DFT results

We ran PBE0@PBE on the (100) surface of Li2Bi2Se3S (Imm2) (14.0 Å film) and found that its CBM depth below vacuum is 3.67 eV.
When a boron-for-carbon substitution (next to 4 V and 2 Zr) in tetragonal C2VZr (#123) (1 in 16) is calculated with PBE (remark: doubtful: it includes the strain energy of another functional's geometry), the substitutional energy is -0.07 eV.
We ran PBE on orthorhombic Cl4Li2Mn (#69) and found that its maximum spin magnetic moment on a single atom is 4.382 μ_B.
When triclinic GeO8Si2Sn (#1) is calculated with PBE, the heat of formation is -2.12 eV per atom.
We ran PBE on PtZnSn2 (P-3m1) and found that its stiffness matrix element C13 is 44.47 GPa, its stiffness matrix element C33 is 151.1 GPa, its stiffness matrix element C44 is 28.39 GPa, its νH is 0.366, its longitudinal wave velocity of the polycrystalline aggregate is 3.243 km s⁻¹ and its transverse elastic wave velocity in the polycrystal is 1.492 km s⁻¹.
We ran PBE on a neutral H interstitial in β-Ga2Se3 (Cc) (30-atom cell, Se-rich) and found that its E_f is 1.15 eV.
Experiment gives S2Sn (P-3m1) a = 3.64 Å (hP3). We ran PBE+D3(BJ) on 2H-S2Sn and found that its unit-cell parameter a is 3.669 Å and its length of lattice vector c is 5.806 Å.
We ran HSEsol on the (0 1 0) face of marcasite-type FeSe2 (#58) (14.5 Å film) (remark: doubtful) and found that its ionization potential (IP) is 5.45 eV.
We ran r2SCAN on Al substituting for Cd (site 1 of 5) in Cd5HgS6 (Pm) (1 in 10) and found that its unit-cell parameter a is 7.221 Å, its cell length b is 4.151 Å, its length of lattice vector c is 10.15 Å, its average nearest-neighbor distance at the 4-coordinate dopant site is 2.293 Å and its change in cell volume per atom is -0.810 %.
We ran PBEsol on a silicon-for-aluminum substitution in tetragonal AlGa2N4Sc (#111) (1 in 4) and found that its unit-cell parameter a is 4.590 Å, its length of lattice vector c is 4.474 Å, its average nearest-neighbor distance at the 4-coordinate dopant site is 1.780 Å and its change in cell volume per atom is -0.444 %.
When orthorhombic CN2NbTa2 (#38) is calculated with PBE, the bulk elastic modulus is 292 GPa.
We ran PBE on a gallium-for-silicon substitution (site 1 of 2) in tetragonal HfO8Si2Zr (#119) (1 in 6) and found that its substitutional energy is 5.84 eV.
When a gallium-for-tin substitution in hexagonal GeSn (#186) (1 in 18) is calculated with LDA (remark: doubtful: it includes the strain energy of another functional's geometry), the substitutional energy is -0.07 eV.
We ran r2SCAN+rVV10 on a 2D form of hexagonal BN (#187) (3 layers) and found that its energy of cleavage is 0.40 J m-2.
We ran AM05 on hexagonal Cr2MoN6Ti3 (#174) (remark: doubtful: it includes the strain energy of another functional's geometry) and found that its mixing enthalpy with respect to P-6 TiMoN2 and P-6 TiCrN2 is 5.272 meV atom⁻¹.
As measured, AsIn (F-43m) has a surface energy of 0.43 J/m² (single crystal, (110) face, indentation). When the (0 0 1) face of rock-salt AsIn (11.3 Å film) is calculated with PBE+D3(BJ) (remark: doubtful: it includes the strain energy of another functional's geometry), the surface energy is 0.57 J m-2.